Formula	Symmetry	Case	Theory	Remark	Result
the 180° domain wall on (010) in polar orthorhombic (Pca21) Hf0.964Y0.018Nb0.018O2	-	with the tetragonal pattern reversed and the polar layers in register, which is locally Pbca, one random arrangement of 168 sites	HSE06 on r2SCAN+rVV10 geometries	not checked against measurements; its three steps pass no Y	mean barrier for the wall to move one step, held flat (with oxygen crossing the cation plane) 306 mJ/m²
the aqueous cleavage of the Hf-O bond of Hf(OH)3-OSi(OH)3 (a cluster model of a silicate of Hf) by HF with H3O⁺	-	3 further explicit waters, etchant at 1 mol/L, its parts already together, a path on which the metal first binds the new group	r2SCAN-D4/SMD//B3LYP-D4	this method missed its lab check; includes the metal's uptake of water; the metal may hold too few waters; forms with a further bridge, which can be much lower, were left out	free energy of the product complex with respect to the isolated reactants at 25 °C -92.1 kJ/mol
SiOCH, modeled as methylated amorphous SiO2 with 2.8 Si-CH3 and 1.4 OH per nm²	-	SiH2I2 adsorbed on a full inhibitor layer of (dimethylamino)trimethylsilane (bound by SiMe3(NMe2) + H* → SiC3H9* + C2H7N; 0.7 per nm²), A = 1.45 nm² per cell	transition-state theory on optB88-vdW//r2SCAN+rVV10	not checked against measurements; one patch of a glass that a learned potential made; the slab may have a lower form; with estimated vibrations	250 °C rate constant for desorption as the intact molecule, as log10(k/s⁻¹) 11.3; 400 °C rate constant for desorption as the intact molecule, as log10(k/s⁻¹) 12.5
the aqueous oxidation of the Si-Si bond of SiH(SiH3)2-SiH3 (a cluster model of silicon) by H2O2 with HCl	-	3 further explicit waters, etchant at 1 mol/L, its parts already together, one-step oxidation	ωB97M-V/C-PCM//B3LYP-D4	this method missed its lab check	Δ‡G at 25 °C (greatest increase from the reactants or any preceding local minimum) 142.0 kJ/mol; decadic logarithm of the Eyring–Polanyi rate per bond in s⁻¹ at 25 °C with the pre-formed etchant complex at 1 mol dm⁻³ -12.1
aqueous Ge-Si scission with F⁻ as the etching species (GeH2(SiH3)-SiH3 cluster for SiGe)	-	3 extra explicit H2O, [etchant] = 1 M, direct route, no adduct	ωB97M-V/SMD//B3LYP-D4	this method missed its lab check	electronic energy of the pre-reaction complex with respect to the separated reactants -21.7 kJ/mol; electronic energy of the first transition state relative to the separated reactants (Ge-F forms, Ge-O forms and Ge-Si breaks) 112.5 kJ/mol; E_el(INT, bond broken, new group on the center) − E_el(separated reactants) 102.4 kJ/mol; electronic energy of the hydrogen-transfer transition state (TS2) referenced to the infinitely separated reactants 118.7 kJ/mol; relative electronic energy of the product complex (separated reactants set to zero) 2.7 kJ/mol
ordered Hf0.5Zr0.5O2	Pc	interstitial hydrogen atom adjacent to a substitutional scandium impurity at the hafnium site, polar orthorhombic phase, Hf and Zr in alternate (001) planes, charge +1, C1 symmetry, atom: the defect's H, with 1 O, 1 Sc and 1 Zr as neighbours	r2SCAN meta-GGA	-	H···O distance to the nearest acceptor that the O–H bond points toward 1.87 angstrom; R(O···O) to the nearest acceptor faced by the O–H group 2.7 angstrom; angle at H between the donor O and the nearest acceptor (O) that the O-H group faces 141 °
H2S adsorbed on fluorinated hexagonal La2O3(0001), with 15.0 F per nm²	-	coverage 0.83 per nm², intact	r2SCAN+rVV10	not checked against measurements; one of several forms of this termination; the surface is metastable, as it has a lower form	adsorption energy, negative when adsorption is favourable -0.52 eV
gaseous Be(OH)2	-	name: dihydroxoberyllium	PBE0-D3(BJ)//ωB97X-D3(BJ)	not checked against measurements	vertical ionization energy 11.53 eV; adiabatic ionization energy 11.25 eV
B31 nickel monosilicide	-	vacancy-assisted diffusion of substitutional germanium on nickel sites, path: the lowest for long-range travel along one line	RPBE	not checked against measurements	diffusion energy barrier 2.10 eV
an intermediate of the gas-phase ligand exchange TaI5 + Al(CH3)2Cl → TaClI4 + Al(CH3)2I	-	singlet, with both the old and the new bonds	ωB97X-D3(BJ)	-	aluminum–iodine distance for the bond that the reaction forms 2.64 angstrom; Mayer bond order of the Al–I bond formed in the reaction 0.56
adsorbed CH3CH(CH3)CH2CH(CH3)CH3 on Ru(10-15)	-	-	r2SCAN+rVV10//rev-vdW-DF2	the same calculation in rev-vdW-DF2 missed its lab check on binding energies	ΔG_ads (harmonic approximation, 200 °C, 10 Pa) -0.22 eV; ΔG_ads (harmonic approximation, 300 °C, 10 Pa) 0.04 eV; ΔG_ads (harmonic approximation, 400 °C, 10 Pa) 0.31 eV
Al2 Ba1 Si2	Pnma	structure optimized with r2SCAN, axes chosen so that c > a > b	GGA-PBEsol	-	ballistic conductance per unit area across the (001) plane 0.0456 ×10¹⁵ S/m²; ballistic conductance per unit area across the (100) plane 0.0633 ×10¹⁵ S/m²; ballistic conductance per unit area across the (010) plane 0.0956 ×10¹⁵ S/m²; ballistic conductance per unit area across the (110) plane 0.0939 ×10¹⁵ S/m²; ballistic conductance per unit area across the (101) plane 0.0567 ×10¹⁵ S/m²; ballistic conductance per unit area across the (011) plane 0.0913 ×10¹⁵ S/m²
AlN(10-10) surface with each top-layer Al capped by one NH2 and each top-layer N by one H	-	band of the C-H stretch of CH3 bonded to N (the 2nd highest in wavenumber of 3 such; 2 modes per cell) at the reacting site after the step N-H* + Hf(NEtMe)4 → N-Hf(NEtMe)3* + HNEtMe, in-plane cell area of 0.9 nm²	rev-vdW-DF2	not checked against measurements; the product may have lower forms	per-cell infrared absorption intensity for light polarized normal to the surface 47 km/mol
amorphous InZnO_x (In/Zn = 2/1)	-	In atom (neighbours O at 2.12, 2.15, 2.16, 2.18 and 2.25 Å; H at 2.12 Å; nearest metal In at 3.19 Å; 2.12 Å from the defect) at interstitial H (charge 0; as H on metal; nearest metals Zn at 1.7 Å, In at 2.1 Å, Zn at 3.0 Å, Zn at 3.3 Å and In at 3.4 Å)	LAK on r2SCAN geometries	a learned potential made the glass; the structure isn't a minimum in HSE06; the isotropic part lacks core polarization; this form is never the stable one in HSE06	A_iso(¹¹⁵In) -208 MHz; weakest principal hyperfine coupling to the indium-115 nucleus -181 MHz; middle eigenvalue of the In-115 hyperfine matrix (ordered by magnitude) -218 MHz; largest-magnitude eigenvalue of the In-115 hyperfine matrix -224 MHz
amorphous Si3N4 with 4.3 NH2 and 4.3 NH per nm²	-	reaction N-H* + BCl3 → N-BCl2* + HCl, 1.16 nm² cell	r2SCAN+rVV10	this method missed its lab check on barriers; its edge-sharing tetrahedra may be unusually reactive; one patch of a glass that a learned potential made; the slab has a lower form	apparent activation energy relative to the separated reactants -1.27 eV
gas-phase dissociation CuCp(NCMe)⁺ → CuCp + MeCN⁺	-	NCMe: acetonitrile	ωB97M-V//ωB97X-D3(BJ)	not checked against measurements	0 K dissociation energy 6.64 eV